DFT results

With rev-vdW-DF2, we obtain for an ordered monolayer of the phosphonic acid C11H26NO3P (R-PO(OH)2 → RPO3H* + ½ H2, R = 11-aminoundecyl) on bare Rh(111) (4.02 molecules per nm², 1 per cell) a total number of gauche linkages in the tails of 0 per cell, an average number of bonds to the surface of 2 per molecule and a mean d(O_mol–Rh_surf) of 2.13 Å.

Calculations on an ordered monolayer of the aminosilane C12H29NSi (O-H* + R-SiMe2(NMe2) → O-SiMe2R* + HNMe2, R = octyl) on α-quartz SiO2(10-10) with 7.6 vicinal silanols per nm² (2.55 molecules/nm², 2 per cell) with rev-vdW-DF2 yield a total number of gauche linkages in the tails of 0 per cell, an average number of bonds to the surface of 1 per molecule and a mean d(Si_mol–O_surf) of 1.71 Å.

With rev-vdW-DF2, we obtain for an ordered monolayer of the amine C8H19N (R-NH2 → RNH2*, R = octyl) on adsorbate-free Au(111) surface (3.92 molecules/nm², 2 per cell) (remark: without the herringbone reconstruction; not every molecule is bonded to the surface) a total number of gauche linkages in the tails of 0 per cell, an average number of bonds to the surface of 0.5 per molecule and a N(molecule)–Au(surface) bond length of 2.37 Å.

With rev-vdW-DF2, we obtain for an ordered monolayer of the carboxylic acid C12H22O2 (R-COOH → RCOO* + H*, R = undec-10-enyl, H* on a surface anion) on clean rutile TiO₂(110) (3.49 molecules/nm², 2 per cell) (remark: sensitive to the slab's thickness; protons moved, so the layer isn't quite the equation's product) a total number of gauche linkages in the tails of 0 per cell, an average number of bonds to the surface of 1.5 per molecule and a mean d(O_mol–Ti_surf) of 2.10 Å.

Calculations on an ordered monolayer of the silanetriol C18H40O3Si (O-H* + R-Si(OH)3 → O-Si(OH)2R* + H2O, R = octadecyl) on hydroxylated monoclinic ZrO2(-111), with 4.5 bridging OH per nm² (4.51 molecules per nm², 2 per cell) with rev-vdW-DF2 (remark: the silanes aren't cross-linked; includes a rearrangement of the surface) yield a total number of gauche linkages in the tails of 0 per cell, an average number of bonds to the surface of 2.5 per molecule, a mean d(Si_mol–O_surf) of 1.76 Å and a mean d(O_mol–Zr_surf) of 2.27 Å.

With rev-vdW-DF2, we obtain for an ordered monolayer of the amine C8H19N (R-NH2 → RNH2*, R = octyl) on bare TiC(100) (5.36 molecules per nm², 1 per cell) a total number of gauche linkages in the tails of 0 per cell, an average number of bonds to the surface of 1 per molecule and a N(molecule)–Ti(surface) bond length of 2.36 Å.

With rev-vdW-DF2, we obtain for an ordered monolayer of the phosphonic acid C4H11O3P (R-PO(OH)2 → RPO3H* + ½ H2, R = butyl) on clean θ-TaN(0001) (Ta-terminated) (3.36 molecules/nm², 1 per cell) (remark: a packing that reacted further is lower, so the layer may not last) a total number of gauche linkages in the tails of 0 per cell, an average number of bonds to the surface of 3 per molecule and a mean d(O_mol–Ta_surf) of 2.24 Å.

With rev-vdW-DF2, we obtain for an ordered monolayer of the alcohol C10H5F17O (R-OH → RO* + ½ H2, R = 1H,1H,2H,2H-perfluorodecyl) on bare Ir(111) (3.14 molecules per nm², 2 per cell) a total number of gauche linkages in the tails of 0 per cell, an average number of bonds to the surface of 1.5 per molecule and a mean d(O_mol–Ir_surf) of 2.11 Å.